Calculated properties

When uranium trisilicide (Pm-3m, #221) is calculated with rVV10, the elastic tensor component C44 is 106.0 GPa, the ν_VRH is 0.198, the longitudinal wave speed cL in a polycrystal is 5.536 km s⁻¹, the transverse acoustic velocity vT in polycrystalline form is 3.399 km s⁻¹ and the elastic-constant Debye temperature TD is 437.4 K. We ran PBEsol+SOC on PtZn7 (Fm-3m, #225) and found that its density of electronic states g(E) within roughly 0.2 eV on either side of the Fermi level is 0.242 states/eV per atom. We ran DFT-PBEsol on ZnMn2CrO6 (R3, #146) (+1.5% biaxial strain in the (0001) plane) and found that its net spin moment is 0.4 Bohr magnetons per atom. We ran PET-MAD-S 1.6 (machine-learned potential) on Cd3BeSSe3 (P3m1, #156) and found that its elastic tensor component C11 is 41.79 GPa, its elastic tensor component C12 is 66.55 GPa, its elastic tensor component C13 is 39.86 GPa, its elastic tensor component C33 is 116.7 GPa and its elastic tensor component C44 is 14.15 GPa.